α-Ti3C2Si, at 3 GPa | r²SCAN | density of states N(E) averaged over approximately EF ± 0.4 eV 0.297 states/eV per atom
Y4AsSb2Se (space group P2/m) | HSE | density of states N(E) averaged over approximately EF ± 0.4 eV 0.227 states/eV per atom
Hf7P3 (space group P63mc) | HSE | density of states N(E) averaged over approximately EF ± 0.4 eV 0.600 states/eV per atom
ScB12 (space group Fm-3m) | SCAN+rVV10 | density of states N(E) averaged over approximately EF ± 0.4 eV 0.077 states/eV per atom
Ba2Fe2O7 (space group Fd-3m), on the lattice of Ba2Ru2O7 | r²SCAN (remark: doubtful: the cells may be in different spin or electronic states, so their differences needn't come from the stated change) | density of states N(E) averaged over approximately EF ± 0.4 eV 0.478 states/eV per atom | spin polarization near the Fermi level 56.43 % | largest atomic spin magnetic moment 3.055 μB
Si2CGe (space group Cmm2), +3% uniaxial strain along [001], other dimensions held | AM05 | density of states N(E) averaged over approximately EF ± 0.4 eV 0.065 states/eV per atom
Lu6TaO12 (space group R-3) | r²SCAN | density of states N(E) averaged over approximately EF ± 0.4 eV 0.476 states/eV per atom
WCo3 (space group R-3m) | r²SCAN | density of states N(E) averaged over approximately EF ± 0.4 eV 0.586 states/eV per atom | spin polarization near the Fermi level -9.31 % | largest atomic spin magnetic moment 0.837 μB
HfNbS4 (space group P-3m1), +2.4% uniaxial strain along [1-100], other dimensions held | HSE | density of states N(E) averaged over approximately EF ± 0.4 eV 0.296 states/eV per atom
W2Sn3S3Se7 (space group P3m1) | MS-B86bl | density of states N(E) averaged over approximately EF ± 0.4 eV 0.264 states/eV per atom
MoTi3NiSi7 (space group Pmm2) | r²SCAN | density of states N(E) averaged over approximately EF ± 0.4 eV 0.518 states/eV per atom
TaAu3 (space group Pmmn) | GGA-PBEsol | density of states N(E) averaged over approximately EF ± 0.4 eV 0.390 states/eV per atom | VRH shear modulus G 68.45 GPa | aggregate Young's modulus Y (VRH) 184.9 GPa | ν_VRH 0.351 | polycrystalline longitudinal elastic wave velocity vl 3.963 km s⁻¹ | transverse sound velocity vt of the polycrystalline aggregate 1.900 km s⁻¹
NbMo2Si3C6 (space group P3m1) | SCAN | density of states N(E) averaged over approximately EF ± 0.4 eV 0.392 states/eV per atom
Ag6BiSbTe4Se4 (space group P1) | DFT-LDA | density of states N(E) averaged over approximately EF ± 0.4 eV 0.462 states/eV per atom
Ti10B5CSi4 (space group Pm), +1% uniaxial strain along [100] | HSE | density of states N(E) averaged over approximately EF ± 0.4 eV 0.321 states/eV per atom
NaCa3Ta4N8 (space group R-3m) | v2-sregTM | density of states N(E) averaged over approximately EF ± 0.4 eV 0.298 states/eV per atom
Ti4ZnCd (space group Pmmn) | r²SCAN | density of states N(E) averaged over approximately EF ± 0.4 eV 0.758 states/eV per atom
ReSnTeS2Se (space group Cm) | HISS | density of states N(E) averaged over approximately EF ± 0.4 eV 0.264 states/eV per atom
HfZrPt12In2 (space group I4/mmm) | GGA-PBEsol | density of states N(E) averaged over approximately EF ± 0.4 eV 0.481 states/eV per atom
Ti2WSi3C6 (space group P3m1) | SCAN | density of states N(E) averaged over approximately EF ± 0.4 eV 0.209 states/eV per atom
IrCr2SbO8 (space group Cmmm) | r²SCAN (remark: doubtful) | density of states N(E) averaged over approximately EF ± 0.4 eV 0.208 states/eV per atom | spin polarization near the Fermi level 84.76 % | largest atomic spin magnetic moment 2.648 μB
Sn3Pb3C4Ge2 (space group Pmm2), -3% uniaxial strain along [100] | WC | density of states N(E) averaged over approximately EF ± 0.4 eV 0.170 states/eV per atom
LaWO4 (space group C2/c), +1% biaxial strain in the (010) plane | GGA-PBEsol | density of states N(E) averaged over approximately EF ± 0.4 eV 0.456 states/eV per atom | E_strain 1.821 meV per atom | mean in-plane stress σ∥ (positive = tensile) 2.128 GPa
TiNbRh2Cu (space group Ama2), on the lattice of TiNbCo2Cu | r2SCAN+rVV10 | density of states N(E) averaged over approximately EF ± 0.4 eV 0.659 states/eV per atom